Calculated properties

With rev-vdW-DF2, we obtain for the neutral Se vacancy (VSe) (next to 2 Ir and 1 Ni) in IrNiSe4 (C2/m, No. 12) (supercell of 36 atoms) a D(E) averaged from about 0.4 eV below to about 0.4 eV above E_F of 0.461 states/eV per atom.
With SevenNet-0 (machine-learned potential), we obtain for the (110) surface of CaAuZn3 (Cmcm) (10.2 Å film) a surface energy of 0.6 J m-2.
With PBEsol+DMFT, we obtain for Mg3MnN3 (P-3, No. 147) a largest long-lived d-shell local moment in the paramagnetic state of 2.126 μB and a maximum instantaneous local moment of a d shell of 2.546 μB.
Calculations on the neutral Li vacancy (VLi) in Li2FeAlO4 (Pmn21, No. 31) (supercell of 32 atoms) with DFT-PBEsol yield a calculated HOMO-LUMO gap of 0.000 eV.
With DFT-r2SCAN, we obtain for Ti11PbAu4 (I41/amd, No. 141) (well-separated dopants) a D(E) averaged from about 0.4 eV below to about 0.4 eV above E_F of 1.006 states/eV per atom.
Calculations on MgFe2 (Fd-3m) with AM05 yield a D(E) averaged from about 0.4 eV below to about 0.4 eV above E_F of 1.007 states/eV per atom, a spin polarisation near the Fermi level of -19.23 % and a maximum local spin moment of 1.625 μB.
Calculations on a 2D sheet of Pt2SSe3 with DFT-PBEsol yield an electron affinity χ of 4.4 eV.
With r2SCAN-L, we obtain for hcp titanium (remark: doubtful: the average over energy may be far from the value at the Fermi level itself, and can even change the other way) a D(E) averaged from about 0.4 eV below to about 0.4 eV above E_F of 1.203 states/eV per atom.